Computed values

According to PET-OMat-S (machine-learned potential), NbAu3 intermetallic (R-3m) has an ω_max(Γ) of the simulation cell of 147.1 cm-1.
According to CAM-B3LYP, Tl2MnSnSe4 (I-42m) (on the lattice of Tl2MnSnTe4) (remark: doubtful: the result may have an error that comes from the set-up or the analysis) has a highest spin moment of any atom of 4.632 μ_B.
At the PET-OMAD-S (machine-learned potential) level, B2NP (I-42d) (+1% strain applied along the [100] axis) shows a volume per atom of 8.6 Å3/atom.
According to PET-OMAD-S+D3(BJ) (machine-learned potential), wurtzite BP (+0.8% strain applied along the [0001] axis) has a mean phonon thermal conductivity κ_ph at a temperature of 300 K of 462.3 W m⁻¹ K⁻¹, a lattice thermal conductivity κ_⊥ (normal to c) at 300 K of 499.6 W m⁻¹ K⁻¹, a c-axis κ_lat at 300 K of 387.9 W m⁻¹ K⁻¹ and an isotopically pure lattice thermal conductivity κ_pure at 300 K, averaged over x, y and z of 506.9 W m⁻¹ K⁻¹. As measured, unstrained BP (zincblende, F-43m) has a thermal conductivity of 4.6 W/(cm K).
At the PET-OMAD-S (machine-learned potential) level, AgCd2AlTe4 (silver cadmium aluminum telluride) (I-42m) (biaxial ε_∥ = +3%, (001) plane) shows a softest optical mode frequency at q = 0 (negative if unstable) of 34.83 cm-1.
According to GGA-PBEsol, KInC2O6 (R-3) (remark: doubtful) has a m_h* (harmonic average over directions) of 3.395 mₑ.
At the r2SCAN meta-GGA level, AgRbK2OI2 (I4mm) shows a m_e* of 0.39 mₑ.
At the rev-vdW-DF2 level, HfPt2S6 (hafnium platinum sulfide) (R-3) shows a m_e* of 0.79 mₑ.
According to PET-OMAD-S (machine-learned potential), K3La2YTe6 (C2/m) has a heat of formation of -1.35 eV per atom.
At the GGA-PBEsol level, Pt2CoAl3 intermetallic (P4/mmm) (+1.5% strain applied along the [110] axis) shows a softest optical mode frequency at q = 0 (negative if unstable) of 50.75 cm-1.
According to SG4, hexagonal ZnTiO3 (biaxial ε_∥ = +1.2%, (0001) plane) has a strain energy of 3.436 meV/atom and a mean biaxial stress (tension positive) of 4.697 GPa.
According to r2SCAN meta-GGA, CsRbAu2Te2Se4 (C2) has a softest optical mode frequency at q = 0 (negative if unstable) of 14.02 cm-1, an average high-frequency dielectric constant of 6.477 and a static refractive index n(0) averaged over directions of 2.545.
At the DFT-LDA level, ZrPt2Se3Te3 (P3m1) shows an electronic density of states near the Fermi level (within about 0.2 eV) of 0.270 states/eV per atom.
At the MACE-MPA-0+D3(BJ) (machine-learned potential) level, Pb3SnO6 (R-3) (+2% uniaxial strain along [11-20], other dimensions held) shows a strain energy of 3.462 meV/atom and a tension-positive uniaxial stress of 3.712 GPa.
According to GGA-PBEsol, PtNi2Pb (I-4m2) has an electronic density of states near the Fermi level (within about 0.2 eV) of 0.791 states/eV per atom, a ⟨v_F⟩ of 3.582 10⁵ m/s, a G_VRH of 39.73 GPa, an isotropic Young's modulus in the Voigt–Reuss–Hill (VRH) scheme of 111.1 GPa, an elastic modulus C11 of 213.0 GPa and an elastic modulus C12 of 163.2 GPa.
According to GGA-PBEsol, Fe3S4 (Fd-3m) (remark: doubtful) has a calculated density of 4.973 g/cc, an average nearest-neighbor distance ⟨d_NN⟩ of 2.133 Å, a length of lattice vector a of 9.245 Å and a ⟨d⟩ from the S site to its 4 NNs of 2.220 Å. When Fe3S4 (greigite, Fd-3m) is measured, the density is 4.079 g/cm³ (calculated from X-ray cell).
According to HSE06 hybrid DFT, Mg3BN3 (P63/m) has a theoretical VBM–CBM gap of 3.21 eV.
At the DD-RSH-CAM level, CsNaHgSe2 (cesium sodium mercury selenide) (I-4m2) (constrained to the CsNaHgTe2 lattice) shows a theoretical minimum direct band gap of 1.721 eV.
At the DFT-LDA level, SnSTe (P21/c) shows a volume per atom of 30.2 Å3/atom.
According to DD-r2SCANH, ZnTe (zinc telluride) (P6422) (biaxial ε_∥ = +2.4%, (11-20) plane) has a theoretical minimum direct band gap of 1.354 eV. In experiments on unstrained ZnTe (cubic, F-43m), the band gap is 2.26 eV (300 K).
At the MN12-SX level, MgZn7S4Se4 (P3m1) shows a theoretical VBM–CBM gap of 2.49 eV.
According to r2SCAN meta-GGA, TiNbVW intermetallic (F-43m) (biaxial ε_∥ = -1.5%, (001) plane) (remark: without LO-TO splitting) has a maximum zone-center phonon frequency (no LO-TO splitting) of 246 cm-1.
At the r2SCAN meta-GGA level, ordered Ta0.5Nb0.5W (Pm) shows a calculated density of 15.87 g/cc, an average nearest-neighbor distance ⟨d_NN⟩ of 2.764 Å, a length of lattice vector a of 2.812 Å, a b of 4.540 Å, a unit-cell parameter c of 5.345 Å and an angle between the a and c axes of the conventional cell of 100.4 deg.
At the HSE06 hybrid DFT level, Ir3Ga2Al (P4/mmm) shows an elastic modulus C33 of 383.0 GPa, an elastic modulus C44 of 87.84 GPa, a Poisson's ratio (Voigt–Reuss–Hill average) of 0.334, a polycrystalline P-wave velocity of 4.998 km/s, a v_t (polycrystal) of 2.494 km/s and a θ_D from the mean sound velocity of 348.8 K.
At the r2SCAN meta-GGA level, TiN (P63/mmc) (started as NiAs type) shows an intrinsic resistivity at 300 K of 17.2 uOhm cm. Measurements on TiN (face-centred cubic, Fm-3m) find a resistivity of 25 μΩ cm (298 K).
At the GGA-PBEsol level, LiFeI4 (I-4) shows a polycrystalline P-wave velocity of 1.697 km/s, a v_t (polycrystal) of 0.935 km/s and a θ_D from the mean sound velocity of 93.36 K.
At the HISS level, In5NP4 (R3m) shows a theoretical minimum direct band gap of 0.294 eV.
According to GGA-PBEsol, Hf3ZrAu4Al4 intermetallic (Imm2) (remark: doubtful: it relaxed to a cell whose proportions differ from the given one's by over 8%) has a heat of formation of -0.60 eV per atom.
At the GGA-PBEsol level, Ga3BAs4 (P-4m2) shows a softest optical mode frequency at q = 0 (negative if unstable) of 63.05 cm-1.
At the r2SCAN meta-GGA level, ScAgO2 (scandium silver oxide) (P63/mmc) (biaxial ε_∥ = -1%, (0001) plane) shows a m_h* (harmonic average over directions) of 1.413 mₑ, a strain energy of 2.603 meV/atom and a mean biaxial stress (tension positive) of -2.588 GPa.
At the HSE06 hybrid DFT level, ordered Zr0.25Ti0.75C (I4/mmm) shows a heat of formation of -0.94 eV per atom.
According to HSE06 hybrid DFT, Cs2MgSnTe4 (I-42m) has a theoretical minimum direct band gap of 2.237 eV and a m_h* (harmonic average over directions) of 0.580 mₑ.